DFT results

## Cu2In2SeS3 (space group C2)
r2SCAN results
remark: without LO-TO splitting
top zone-centre optical mode: 310 1/cm

## AgCuHgSiSe4 (space group I-4), electrons
HSE06 + SOC results
maximum power factor per unit relaxation time (PF/τ) for Seebeck magnitudes ≥ 100 μV/K at room temperature: 1.3 ×10¹⁰ W/(m K² s)
maximum power factor per unit relaxation time (PF/τ) for Seebeck magnitudes ≥ 100 μV/K at 600 K: 3.5 ×10¹⁰ W/(m K² s)